Crystal; Symmetry; Case; Functional; Remark; Result
hydroxylated bixbyite Y2O3(111), with 3.1 bridging OH per nm²; -; "surface Y atom (bonded to 5 O, and to O of the adsorbate; 1.5 Å below the adsorbate-free surface's top heavy atom) beside reacted HCOOH (split into CHO2 (on Y) and H (on O)), coverage 0.52 per nm²"; r2SCAN on r2SCAN+rVV10 geometries; other products may be lower; "Bader charge on Y in the ground state 2.22 e; Y Bader charge (core-hole state, incl. hole charge) 2.52 e"
Al3Ni2; P-3m1; yttrium diffusing by the vacancy mechanism, substituting for Al, as a complex with a vacant Al site; r2SCAN; -; "net Bader charge of the Y atom in the transition state 1.50 e; local magnetic moment on Y in the transition state 0 μ_B; relaxation volume at the saddle point 10.4 Å³; minimum Y-Ni distance at the transition state 2.51 Å; minimum Y-Al distance at the transition state 2.85 Å"
NbB2; P6/mmm; Y on Nb's site; r2SCAN; -; "q_Bader(Y) 1.52 e; Y site moment, m(Y) 0 μ_B; trace of the relaxation volume tensor 6.2 Å³; minimum Y-B distance 2.49 Å; minimum Y-Nb distance 3.12 Å"
Rh; Fm-3m; brittle cleavage along a (111) sheet of Y solutes occupying Rh lattice sites, Γ_Y = 4.0 nm⁻² (1 per 4 primitive 2D cells), cell charge q = 0, cut between atomic planes spaced by 2.19 Å, post-cleavage state with Y on the geometry-optimized surface; r2SCAN; r2SCAN probably overstates the clean faces' magnetism; "q_Bader(Y) 1.65 e; minimum Y-Rh distance 2.784 Å; signed perpendicular distance Δz of Y above the outermost atom of the host 0.73 Å"